{"compound": "β-Si3N4", "space_group": "P63/m", "system": "C on N's site next to interstitial O, charge 0, spin 1/2, on the N site with 3 Si at a mean 1.74 Å, about Cs symmetry, nucleus: N with 3 Si at 1.72 to 1.74 Å, 4.01 Å from the atom with the most spin, mean of 2 alike", "method": "r²SCAN on HSE06 geometries", "¹⁴N nuclear quadrupole coupling constant [MHz]": -2.17, "local spin population from Voronoi analysis [electrons]": 0.020}
{"compound": "wurtzite gallium nitride", "space_group": "#186", "system": "Ga-site Na, charge 0, spin 1, about Cs symmetry, nucleus: N with 3 Ga at 1.87 to 1.88 Å and 1 Na at 2.18 Å, 3.64 Å from the atom with the most spin", "method": "r²SCAN on HSE06 geometries", "¹⁴N nuclear quadrupole coupling constant [MHz]": -1.74, "local spin population from Voronoi analysis [electrons]": 0.106}